Calculated properties

the gas-phase dissociation HCOOMe⁻ (in loosely held pieces) → O2CH + CH3⁻, parent molecule: methyl formate | ωB97M-V//ωB97X-D3(BJ) (remark: not checked against measurements; the ion is at best metastable) | dissociation energy D_0 3.61 eV
gas-phase dissociation Mo(C4H6)(CO)4⁺ → Mo(CO)4 + 1,3-C4H6⁺, ligand: butadiene | ωB97M-V//ωB97X-D3(BJ) (remark: not checked against measurements; far from the other functionals) | dissociation energy D_0 3.72 eV